{"formula": "Ba2SiO4 (barium orthosilicate)", "sg": "P21/m, no. 11", "xc": "MACE-MPA-0 (machine-learned potential)", "formation energy [eV/atom]": -3.06, "observed": "Ba2SiO4 (Pnma): formation enthalpy = -549.03 kcal/mol (298 K)"}
{"formula": "Mg3S5Se2Zn4", "sg": "R3m, no. 160", "xc": "r2SCAN+rVV10", "formation energy [eV/atom]": -1.21}
{"formula": "InAl3AsBi3", "sg": "Amm2", "xc": "DFT (LDA)", "remark": "doubtful: it includes the strain energy of another functional's geometry", "formation energy [eV/atom]": -0.06}
{"formula": "CGeZr2", "sg": "R3m, no. 160", "xc": "r2SCAN+SOC", "formation energy [eV/atom]": -0.90}
{"formula": "BaGaPt", "sg": "P63/mmc, no. 194", "xc": "MS2", "formation energy [eV/atom]": -0.68}
{"formula": "As2La3Se", "sg": "Immm, no. 71", "xc": "DFT (r2SCAN)", "formation energy [eV/atom]": -2.04}
{"formula": "HgO", "sg": "P3221", "xc": "rev-vdW-DF2", "formation energy [eV/atom]": -0.40, "observed": "formation enthalpy = -90.5 kJ/mol, or -0.469 eV/atom (yellow, hexagonal)"}
{"formula": "KSe8", "sg": "I-4m2, no. 119", "xc": "DFT (PBEsol)", "remark": "doubtful: it relaxed to a cell whose proportions differ from the given one's by over 8%", "formation energy [eV/atom]": -0.07}
{"formula": "Au2HfNb5", "sg": "P-4m2, no. 115", "xc": "PET-OMAD-S (machine-learned potential)", "formation energy [eV/atom]": -0.18}
{"formula": "Ag2Ga2La", "sg": "I4/mmm, no. 139", "xc": "PET-MAD-S 1.6 (machine-learned potential)", "formation energy [eV/atom]": -0.50}
{"formula": "Ag2ZnSnSTe3", "sg": "Cm", "xc": "AM05", "remark": "doubtful: it includes the strain energy of another functional's geometry", "formation energy [eV/atom]": -0.19}
{"formula": "NiSi2Zr2", "sg": "Immm, no. 71", "xc": "BEEF-vdW", "formation energy [eV/atom]": -0.89}